At the PET-MAD-S 1.6 (machine-learned potential) level, a 2D sheet of Hf1 S2 shows a mean 2D Young's modulus of 72.06 N/m.
According to GGA-PBE, a sheet of ZrSnS4 has a mean 2D Young's modulus of 57.81 N/m.
At the GGA-PBEsol level, a sheet of CdZnCl4 shows a mean 2D Young's modulus of 32.75 N/m.
At the WC level, a sheet of BiSbSe2Te shows a mean 2D Young's modulus of 59.85 N/m.
At the PET-MAD-S 1.6 (machine-learned potential) level, a sheet of NbS2I2 shows a mean 2D Young's modulus of 37.21 N/m.
According to CHGNet 0.3.0 (machine-learned potential), a 2D sheet of O2 Ti1 has a mean 2D Young's modulus of 95.02 N/m.
According to GGA-PBE, a 2D sheet of ordered PbS0.5Se0.5 has a mean 2D Young's modulus of 37.55 N/m.
At the PET-OMat-S (machine-learned potential) level, a sheet of GaTe shows a mean 2D Young's modulus of 53.59 N/m.
At the r2SCAN meta-GGA level, a 2D sheet of ordered AlSe0.5S0.5 shows a mean 2D Young's modulus of 81.59 N/m.
At the GGA-PBE level, a sheet of In2SeS shows a mean 2D Young's modulus of 48.74 N/m.
At the DFT-LDA level, a 2D sheet of S3 Sb2 shows a mean 2D Young's modulus of 79.37 N/m.
According to GGA-PBE, a sheet of ZnH2O2 has a mean 2D Young's modulus of 47.84 N/m.
According to GGA-PBE, a 2D sheet of Pt1 Te2 has a mean 2D Young's modulus of 58.97 N/m.
At the GGA-PBEsol level, a sheet of MoSeTe shows a mean 2D Young's modulus of 100.8 N/m.
At the PET-OMat-S (machine-learned potential) level, a sheet of ZrSSe shows a mean 2D Young's modulus of 64.33 N/m.
At the GGA-PBE level, a 2D sheet of As1 Sb1 Se1 Te2 shows a mean 2D Young's modulus of 6.67 N/m.